With LAK with a full core hole on r2SCAN geometries, we obtain for an O atom (neighbours Zn at 1.90 Å (which has 4 O), Zn at 1.91 Å (4 O), Zn at 1.92 Å (4 O); 2.16 Å from the defect) at an O vacancy (charge 0; the missing O was bonded to 2 In and 2 Zn; nearest metals Zn at 2.1 Å, Zn at 2.2 Å, In at 2.3 Å, In at 2.6 Å and Zn at 3.3 Å) in amorphous indium-zinc oxide (1:2 In:Zn) (smeared by 1 eV, energy axis anchored to the peak position measured for ZnO) (remark: such values missed their lab check; a learned potential made the glass) a X-ray absorption onset E$_{onset}$ at the O K edge (0.25 Mb criterion) of 531.18 eV, an O K-edge absorption centroid position in the 528–548 eV window of 538.58 eV, an O K-edge XAS peak position (1st of 3 peaks) of 533.3 eV, an energy of the 2nd of 3 maxima in the oxygen K-edge X-ray absorption spectrum of 536.1 eV and an E$_{peak}$ (O K-edge absorption, peak 3 of 3) of 538.2 eV.
With r2SCAN+rVV10, we obtain for substitutional Rh on the As site ($\mathrm{Rh_{As}}$) in monoclinic As$_2$Se$_3$ (space group C2/m, #12) (Wyckoff letter i, multiplicity 4, bonded to 6 Se, mean bond length 2.68 Å) a nearest-neighbor Rh-Se distance (charge state 0) of 2.48 Å and an off-centre displacement of the Rh atom at charge 0 of 0.19 Å.
With rev-vdW-DF2, we obtain for the band of the antisymmetric deformation of SiH3 bonded to Si (4 modes per cell) at the reacting site after the step Si2H6(g) → SiH3* + SiH3* (at an adatom and the nearest rest atom (bare Si and bare Si)) on clean Si(111)-2×2 with adatoms (1.5 nm² cell) (remark: not checked against measurements; the product may have lower forms) an infrared intensity per cell for polarization perpendicular to the surface of 0.4 km/mol.
With r2SCAN+rVV10, we obtain for the band of the bend of OH bonded to two Hf (mixed with the antisymmetric Hf-O stretch of O bonded to three Hf; the 3rd highest in wavenumber of 4 such; one mode per cell) at the reacting site after the step O-HfCl3* + H2O → O-HfCl2(OH)* + HCl (earlier: HfCl4 binds at O-H and loses Cl as HCl) on hydroxylated monoclinic HfO2(-111), with 2.3 terminal OH and 2.3 bridging OH per nm² (1.3 nm² cell) (remark: such values missed their lab check in r2SCAN+rVV10; the product may have lower forms) a vibrational frequency in the harmonic approximation of 674 cm^-1 and a harmonic wavenumber after deuteration (H → D) of 525 cm^-1.
With HSE06-D3(BJ)//r2SCAN+rVV10, we obtain for the reaction P(SiH3)3(g) → P(SiH3)2* + SiH3* (dissociative adsorption; P(SiH3)2 goes to the Ge adatom and SiH3 to the Ge rest atom) at an adatom and the nearest rest atom (bare Ge and bare Ge) on clean Ge(111)-2×2 with adatoms (1.66 nm² cell) (remark: r2SCAN+rVV10 missed its lab check on barriers) a transition-state energy relative to the adsorbed state of 0.42 eV, an apparent barrier referenced to separated reactants of -0.71 eV, a reverse barrier height E$_b$,rev of 1.15 eV and an overall reaction barrier, maximum energy rise from any state to a subsequent state of 0.42 eV.
With r2SCAN+rVV10, we obtain for a C atom (in a molecule with no bond to the surface; bonded to 2 H, O and C) of intact adsorbed BuOH on (101) face of alpha-cristobalite SiO$_2$ with 2.4 O-bound trimethylsilyl groups and 2.4 OH groups per square nanometre (θ = 0.61 nm⁻²) (remark: one of several forms of this termination) a carbon–hydrogen bond length of 1.10 Å, a carbon–oxygen bond length of 1.44 Å, a C–C bond length of 1.52 Å and a vertical offset Δz from the highest non-H atom of the pre-adsorption surface of -1.2 Å.
Calculations on an O atom (bonded to 2 Ga at 1.79 to 1.83 Å) in amorphous Ga-Zn oxide (Ga:Zn = 5:1) (defect-free, quenched sample 5) with r2SCAN meta-GGA (remark: such values missed their lab check; a learned potential made the glass) yield a ¹⁷O quadrupolar coupling constant C_Q of -4.91 MHz and an electric-field-gradient (EFG) asymmetry η of 0.88.
With RPBE on r2SCAN geometries, we obtain for vacancy-assisted Ru migration in hexagonal Pd$_2$Si (space group P$\bar{6}$2m, #189) (substitutional on the Pd site, paired with V_Pd) (remark: not checked against measurements; activation energies built on it missed their lab check) a migration barrier E$_m$ (∥ [001]) of 1.34 eV, an upper-bound activation energy for migration in three dimensions of 1.57 eV and a maximum saddle-point energy of the dopant-moving jumps, with the lowest dopant–vacancy pair as zero of 1.34 eV.
Calculations on one triplet O2 molecule in amorphous SiO_x (x = 1.5) in a supercell of composition Si$_{44}$O$_{66}$ (min.-energy site, 1 cell, d(center–nearest atom) = 2.99 Å in pristine glass, min. contact d(O···O) = 2.99 Å) with r2SCAN+rVV10 (remark: not checked against measurements; the glass is a bond-switching model; the search can miss sites where the gas takes an electron or reacts) yield a solution energy E$_{sol}$ (gas-phase reference, negative = bound) of -0.32 eV and a ZPE correction to the solution energy of 0.02 eV.
Calculations on an F atom (in F6Mo; bonded to Mo; one of 4 alike) of reacted MoF6 (split into F5MoO (with O from the slab, on Ga) and F (on Ga)) on hydroxyl-covered β-Ga$_2$O$_3$(010) slab with 5.8 terminal and 5.8 bridging OH per nm² of surface (θ = 0.73 nm⁻²) with r2SCAN+rVV10 (remark: other products may be lower) yield a fluorine–molybdenum bond length of 1.86 Å and a vertical offset Δz from the highest non-H atom of the pre-adsorption surface of 2.8 Å.
With RPBE//rev-vdW-DF2, we obtain for Si$_2$H$_6$* → SiH$_3$SiH$_2$* + H* on Ir(211) precovered with 1.6 hfac nm⁻² (1.82 nm² cell, hfac: hexafluoroacetylacetonate) (remark: any barrier to entering the layer is left out) a TS energy vs. gas-phase reactant of 1.21 eV.
Calculations on the etch step SF6(g) → F (on 3 Co) + SF5 (on 2 Co), where the SF5 is held only through its F, with no bond from its S to the surface (SF6 breaking its S-F bond) on uncovered Co(0001) surface (0.84 nm² slab cell) with r2SCAN+rVV10 (remark: not checked against measurements; a lower path may exist) yield a ΔE‡ relative to the adsorbed state of 0.37 eV, an energy of the TS referenced to the separated reactants of 0.09 eV, a transition-state energy relative to the final state, E$_{TS}$ − E$_{FS}$ of 2.76 eV and an overall activation energy, taken as the largest climb from any state to a later one of 0.37 eV.
Calculations on Li on Al's site next to Ti on Al's site in wurtzite AlN (space group P63mc) (charge -2, spin 1/2, about Cs symmetry, nucleus: Li with 4 N at 1.99 to 2.08 Å, part of the defect, 2.9 Å from the atom with the most spin) with HSE06 hybrid DFT yield a ⁷Li A-tensor eigenvalue with the smallest absolute value of -1.25 MHz, an intermediate-magnitude principal value of the ⁷Li hyperfine tensor of -1.71 MHz and a largest-magnitude principal value of the ⁷Li hyperfine tensor of 2.14 MHz.
With r2SCAN molecular dynamics, we obtain for the recoil ejection of GaCl from the surface of initially bare GaAs(110), then modified (added Cl: 1.5 per nm²) (kick along the outward normal to the group GaCl as a whole, which has 3 Ga-As bonds to the surface and whose Ga lies 1.79 Å below the highest atom, 1.35 nm² cell at 0 K) (remark: not checked against measurements) an estimated outward kinetic energy E$_k$ retained by GaCl after ejection by a recoil of 5.022 eV of 0.04 eV and an estimated outward kinetic energy E$_k$ retained by GaCl after ejection by a recoil of 5.298 eV of 0.54 eV.
With TASK on r2SCAN geometries, we obtain for GaAlAs$_2$ (space group P-4m2) with 6.25% of the As atoms replaced by Se (1.4×10²¹ cm⁻³) (ordered alloy supercell, periodic charge-neutral doping, pristine r2SCAN lattice constants, SOC not included) (remark: the same calculation in HSE06 missed its lab check; the sampled k-points may miss some valleys) an optical effective mass of the undoped host with the same number of electrons added in a jellium background of 0.377 m_e and a bare plasma energy of the jellium-doped host at the same electron density of 2.24 eV.
With DFT (PBEsol), we obtain for diffusion of the pair of substitutional In and a vacancy on Al sites along the Σ3 (112)[1-10] symmetric tilt grain boundary in L12 Al3Sc (remark: not checked against measurements) an energy of the defect at the boundary minus that of the same defect in bulk Al$_3$Sc of -0.35 eV.
With RPBE//rev-vdW-DF2, we obtain for the reaction Ni(Cp)* + H* → Ni* + CpH* on Ni/Si-terminated NiSi(010) (axes b < a < c) (remark: this method puts whole depositions too far uphill) a ΔE of reaction with adsorbates at infinite separation of -0.25 eV.
Calculations on a short-circuited RhAl/PbZr$_{0.5}$Ti$_{0.5}$O$_3$/RhAl (001) heterostructure with Rh-terminated RhAl and with PbZr$_{0.5}$Ti$_{0.5}$O$_3$ in the tetragonal P4mm phase (16 cation planes thick, ending in (Zr,Ti)O2 below and PbO above, ordered alloy, CsCl-type RhAl strained to fit the film, abrupt single-domain model, polarized away from the top interface, planes counted from the interface that the polarization points away from) with r2SCAN+rVV10 (remark: not checked against measurements; the electrode is strained by up to 5.2%) yield an out-of-plane component of the cation–anion relative polar displacement for cation layer 7 of 0.39 Å, an out-of-plane component of the cation–anion relative polar displacement for cation layer 8 of 0.30 Å, an out-of-plane component of the cation–anion relative polar displacement for cation layer 9 of 0.39 Å, an out-of-plane component of the cation–anion relative polar displacement for cation layer 10 of 0.30 Å, an out-of-plane component of the cation–anion relative polar displacement for cation layer 11 of 0.39 Å and an out-of-plane component of the cation–anion relative polar displacement for cation layer 12 of 0.30 Å.
With r2SCAN meta-GGA, we obtain for an O atom (bonded to 1 In, 2 Ga and 1 Zn; 2.59 Å from the defect) at interstitial H (charge -1; as H on metal; nearest metals Zn at 1.6 Å, Ga at 2.2 Å, Ga at 2.6 Å, Ga at 3.0 Å and Zn at 3.1 Å) in non-crystalline In–Ga–Zn oxide with [In]:[Ga]:[Zn] = 1:1:4 (remark: not checked against measurements; a learned potential made the glass; usually not the lowest form at this charge; includes a lasting rearrangement of the glass; without the cell's charged background, about 0.2 eV higher per unit of positive charge; with the core hole its sign may differ) an O 1s XPS binding energy shift (initial-state approximation) referenced to the mean of all O sites in the defect-free film of 0.18 eV and an O 1s BE shift (initial state only, same atom, defective minus pristine) of -0.08 eV.
Calculations on one impact of a neutral 5 eV H atom on amorphous Al$_2$O$_3$ bearing F, in a rearranged configuration (polar angle 0°, aim 0.1 Å from highest Al, trajectory clearing F at 1.3 Å above the top by 0.84 Å and Al at the top by 0.10 Å, T$_{slab}$ = 0 K, depth origin at the host's highest atom, positive downward) with r2SCAN molecular dynamics (remark: one trajectory, not a mean; a learned potential made the glass) yield a potential energy change ΔV at 72.8 fs along the trajectory of 0.37 eV.
With PBE0-D3(BJ)/SMD//B3LYP-D4, we obtain for the NH$_3$-assisted hydrolysis of the Si–Si bond in the silicon cluster model SiH(OH)$_2$-SiH$_3$ in aqueous solution (3 extra explicit H2O, [etchant] = 1 M, associative alternative to the lowest pathway found) (remark: this method missed its lab check) a ΔG‡ at 25 °C (maximum rise in G from the reactants or any prior minimum) of 49.7 kJ mol⁻¹.
With r2SCAN meta-GGA, we obtain for an O atom (bonded to 1 In, 1 Ga and 1 Zn; 2.83 Å from the defect) (the lower in shift of 2 such) at an O vacancy holding two H (charge 0; as two H on metals; the missing O was bonded to 3 In and 1 Ga; nearest metals Ga at 1.9 Å, In at 2.3 Å, In at 2.4 Å, In at 2.8 Å and Zn at 3.3 Å) in amorphous InGaZnO$_4$ with a low mass density of 5.53 g cm⁻³ (remark: not checked against measurements; a learned potential made the glass; includes a lasting rearrangement of the glass; with the core hole its sign may differ) an O 1s XPS binding energy shift (initial-state approximation) referenced to the mean of all O sites in the defect-free film of -0.46 eV and an O 1s BE shift (initial state only, same atom, defective minus pristine) of 0.08 eV.
Calculations on defect complex of an oxygen vacancy and an added nitrogen atom near the a-ZrO$_2$/a-SiO$_2$ heterointerface (in the amorphous ZrO$_2$, 1.2 Å away from interface 1) with r2SCAN meta-GGA (remark: one site in one model; the defect moves or rebonds away from this site; a lower structure may be missing; includes a wider rearrangement of the stack; not checked against measurements) yield a binding energy with respect to atomic N (positive = exothermic binding), q = +2 → +2 of 1.54 eV.
With RPBE, we obtain for germanium at the coincidence-lattice interface between the (110) face of Mo and the (001) face of TiN (interfacial solute density of one atom per 0.84 nm², 12:10 surface cells in coincidence at 26.2°, TiN side strained by -1.9% and -4.1%) (remark: not checked against measurements; an idealized interface, with no sites tried inside the TiN) a solute segregation energy to the lowest-energy site from a substitutional site in bulk Mo (negative if bound) of -1.00 eV.